At the MS-B86bl level, the (101) surface of HfMoN (P4/nmm) (8.8 Å film) (remark: doubtful: it includes the strain energy of another functional's geometry) shows a surface energy of 3.25 J/m2.